{"formula": "ZrPt6Sn", "sg": "P4/mmm", "xc": "r²SCAN+rVV10", "formation energy per atom [eV atom⁻¹]": -0.8}
{"formula": "AlCZr₂ MAX phase", "sg": "P6₃/mmc", "xc": "r²SCAN", "formation energy per atom [eV atom⁻¹]": -0.7}
{"formula": "Ba2PtCu", "sg": "P63/mmc", "xc": "vdW-DF-cx", "formation energy per atom [eV atom⁻¹]": -0.4}
{"formula": "Sc5Te", "sg": "P4/mmm", "xc": "r²SCAN", "formation energy per atom [eV atom⁻¹]": -0.4}